Computed values

GGA-PBEsol run on BaSrZn6In (space group P-3m1), P-3m1 configuration, 100% heteroatomic pairs finished: density of states N(E) averaged over approximately EF ± 0.4 eV = 0.476 states/eV per atom, polycrystalline shear modulus in the Voigt-Reuss-Hill approximation = 13.10 GPa, modulus of elasticity (Hill average) = 36.05 GPa, highest Gamma-point phonon wavenumber of the calculated cell = 166.9 cm⁻¹, total energy with respect to the P3m1-ordered phase = 0.796 meV per atom, Poisson's ratio (Voigt–Reuss–Hill average) = 0.376
r²SCAN run on Mn4CdGaC2 (space group P-6m2), on the lattice of Mn4ZnGaC2 finished: density of states N(E) averaged over approximately EF ± 0.2 eV = 0.344 states/eV per atom, DOS spin polarization near EF = -34.08 %, largest atomic spin magnetic moment = 2.706 Bohr magnetons